Simulation summary

Task: estimate the PET-OMat-S (machine-learned potential) result for ZrTiCr₂Fe₂ (No. 38).
Answer: K0 146 GPa

Q: What does PET-OMat-S (machine-learned potential) give for GeSi₇ (No. 6) (lattice fixed to that of SnSi₇)?
A: The K0 is 68 GPa.

Q: What does PBEsol+D3(BJ) give for RbAu₃Se₂ (No. 164)?
A: The K0 is 29 GPa.

Task: estimate the PBE+D3(BJ) result for rocksalt InSe.
Answer: K0 57 GPa
Experiment gives it a bulk modulus of 51.2 GPa (rock-salt, high-pressure phase, equation of state extrapolated to zero pressure, powder XRD).

Task: estimate the DFT (PBE) result for ScBi2AlO6 (P-6m2).
Answer: K0 144 GPa

Q: What does PET-MAD-S 1.6 (machine-learned potential) give for CdBe₄SSe₄ (No. 44)?
A: The K0 is 73 GPa.

Q: What does PET-MAD-S 1.6 (machine-learned potential) give for Ga₂BSb₃ (No. 156)?
A: The K0 is 61 GPa.

Q: What does PBE+D3(BJ) give for PtSSe (No. 11)?
A: The K0 is 64 GPa.